When a neutral germanium-on-silicon antisite (next to 3 Ge, 2 Si, 2 V and 3 W) in VWGeSi$_3$ (Amm2) (36-atom cell) is calculated with DFT-r2SCAN, the density of states within about 0.4 eV of the Fermi level is 0.313 states/eV per atom.
When calcium substituting for magnesium (next to 4 Mg and 12 Ni) in Mg$_3$YNi$_8$ (R3m) (1 in 12) is calculated with DFT-HSE06, the density of states within about 0.4 eV of the Fermi level is 0.568 states/eV per atom.